Formula & Symmetry & Case & Functional & Frequency below which phonons contribute 50% of κ$_{L}$ in 100 nm grains [cm⁻¹] & Frequency below which phonons contribute 90% of κ$_{L}$ in 100 nm grains [cm⁻¹] \\
\hline
SrCaMgSi2O7 & P21 & at 300 K & r2SCAN & 93 & 513 \\
Pb$_{2}$(BO$_{3}$)F & P6$_{3}$/m, No. 176 & absolute temperature 300 K & r2SCAN & 27 & 196 \\
Cr$_{3}$Sn$_{2}$Se$_{8}$ & C2/m, No. 12 & absolute temperature 300 K & r2SCAN & 43 & 112 \\
Sr$_{6}$N$_{2}$Te$_{3}$ & R$\bar{3}$c, No. 167 & absolute temperature 300 K & r2SCAN+rVV10 & 48 & 149 \\
ZnFe(PO4)2 & P21/m & at 300 K & r2SCAN+U & 67 & 206 \\
CaMg$_{5}$S$_{6}$ & C2/m, No. 12 & absolute temperature 600 K & r2SCAN & 108 & 252 \\
LiVPO$_{4}$ & Cmcm, No. 63 & absolute temperature 600 K & r2SCAN+U & 121 & 255 \\
NiTe$_{6}$O$_{13}$ & R$\bar{3}$, No. 148 & absolute temperature 600 K & r2SCAN+U & 35 & 218 \\
GdUH$_{2}$I$_{4}$ & P$\bar{6}$m2, No. 187 & absolute temperature 600 K & r2SCAN+rVV10 & 49 & 89 \\
OsSbSe & P2$_{1}$/c, No. 14 & absolute temperature 600 K & r2SCAN & 86 & 151 \\
ordered W$_{0.25}$Mo$_{0.75}$Te$_{0.5}$Se$_{0.5}$S & P3m1, No. 156 & absolute temperature 600 K & r2SCAN+rVV10 & 98 & 150 \\
RbSnSe2S & P-1 & at 300 K & r2SCAN+rVV10 & 30 & 148 \\
BaAu$_{2}$O$_{4}$ & I4$_{1}$/a, No. 88 & absolute temperature 300 K & r2SCAN & 63 & 150 \\
kiddcreekite Cu$_{6}$SnWS$_{8}$ & - & absolute temperature 300 K & r2SCAN & 42 & 80 \\
BaNi$_{2}$(AsO$_{4}$)$_{2}$ & R$\bar{3}$, No. 148 & absolute temperature 600 K & r2SCAN+U & 71 & 241 \\
PbFCl-type NdSeF & - & absolute temperature 300 K & r2SCAN & 80 & 179 \\
TiFe$_{4}$Si$_{3}$ & P4/mmm, No. 123 & absolute temperature 600 K & r2SCAN & 216 & 333 \\
CaMg$_{2}$As$_{2}$ & P$\bar{3}$m1, No. 164 & absolute temperature 300 K & r2SCAN & 96 & 151 \\
Sr$_{6}$ScCr(BO$_{3}$)$_{6}$ & R$\bar{3}$, No. 148 & absolute temperature 600 K & r2SCAN+U & 61 & 228 \\
BaMn$_{2}$As$_{2}$ & I4/mmm, No. 139 & absolute temperature 300 K & r2SCAN & 68 & 184 \\
Zn2Ge3O8 & P4332 & at 600 K & r2SCAN & 62 & 137 \\
InSiTe & R$\bar{3}$m, No. 166 & absolute temperature 300 K & r2SCAN+rVV10 & 60 & 205 \\
alpha-PbO2-type SnO$_{2}$ & - & absolute temperature 300 K & r2SCAN & 116 & 290 \\
Li2CaHfF8 & I-4 & at 300 K & r2SCAN & 58 & 212 \\
WOF3 & P212121 & at 300 K & r2SCAN+U & 48 & 462 \\
Nb2NiRuSn2 & I-42d & at 600 K & r2SCAN & 80 & 175 \\
CuZnRhO$_{4}$ & Imma, No. 74 & absolute temperature 600 K & r2SCAN & 84 & 215 \\
La3ScO6 & Cmc21 & at 600 K & r2SCAN & 53 & 268 \\
ordered SrTe$_{0.25}$Se$_{0.75}$ & P2/c, No. 13 & absolute temperature 600 K & r2SCAN+rVV10 & 59 & 101 \\
Li4Al3Ge3O12Br & P-43n & at 300 K & r2SCAN & 58 & 161 \\
Hf$_{2}$Ru$_{3}$Sb$_{2}$ & R3m, No. 160 & absolute temperature 600 K & r2SCAN & 84 & 170 \\
Zn3InAlO6 & R3m & at 600 K & r2SCAN & 99 & 276 \\